Simulation summary

- B2 MnPd (Pm3̄m), vanadium substituting for Mn, 1/16 substitution: DFT-PBEsol (remark: not the ground state; doubtful: the run may have ended in a false, metastable or unconverged electronic or spin state) density of states within about 0.4 eV of the Fermi level 0.702 states/eV per atom, spin polarisation near the Fermi level -22.93 %, net spin moment of the cell 68.04 μB
- cubic Cu₃PSe₄ (P4̄3m), I substituting for Se (I_Se), 1/16 substitution: HSE12s density of states within about 0.4 eV of the Fermi level 0.225 states/eV per atom
- tetragonal uranium aluminum silicide (U₃Al₂Si₃) (I4cm): PBEsol+SOC density of states within about 0.4 eV of the Fermi level 1.802 states/eV per atom, largest orbital moment on one atom, in size 1.347 μB
- trigonal TiWCN (P3), neutral Ti-site vacancy (V_Ti) (site 1 of 3), 36-atom supercell: DFT-PBEsol density of states within about 0.4 eV of the Fermi level 0.351 states/eV per atom